Crystal & Symmetry & Theory & Result & measured \\
\hline
SnNaP & R3m & DFT (r2SCAN) & calculated least direct gap 1.83 eV & - \\
olivine magnesium orthosilicate & - & hybrid DFT (HSE06) & calculated least direct gap 6.69 eV & band gap = 8.7 eV (forsterite, 300 K, normal-incidence specular reflectance) \\
KSnCl3 & P212121 & hybrid DFT (HSE06) & calculated least direct gap 4.42 eV & - \\
Li5S2Br & P3m1 & DFT (r2SCAN) & calculated least direct gap 4.34 eV & - \\
TiZrN$_2$I$_2$ & Pmm2 & hybrid DFT (HSE06) & calculated least direct gap 1.31 eV & - \\
AlRbH$_2$F$_2$ & P4/mmm & hybrid DFT (HSE06) & calculated least direct gap 5.72 eV & - \\
CeZr2O6 & Pca21 & hybrid DFT (HSE06) & calculated least direct gap 3.54 eV & - \\
Au$_2$NaK$_3$P$_2$ & Pm & hybrid DFT (HSE06) & calculated least direct gap 1.42 eV & - \\
Ta$_2$ZrMgO$_8$ & C2/c & DFT-PBEsol & calculated least direct gap 4.25 eV & - \\
SnTiRa$_2$O$_6$ & P6$_3$mc & hybrid DFT (HSE06) & calculated least direct gap 4.48 eV & - \\
BeLiSb & F$\bar{4}$3m & hybrid DFT (HSE06) & calculated least direct gap 2.63 eV & - \\
Li2CN2 & I4/mmm & hybrid DFT (HSE06) & calculated least direct gap 4.87 eV; density 1.54 g/cm³ & density = 1.51 g/cm³ (tetragonal) \\
rubidium tetraborate & Fdd2 & hybrid DFT (HSE06) & calculated least direct gap 4.82 eV & - \\
SbAs$_3$S$_6$ & Pc & hybrid DFT (HSE06) & calculated least direct gap 2.72 eV & - \\
Al$_2$PbS$_4$ & I4 & hybrid DFT (HSE06) & calculated least direct gap 3.31 eV & - \\
Pb$_3$AgSbTe$_5$ & R3m & hybrid DFT (HSE06) & calculated least direct gap 0.64 eV & - \\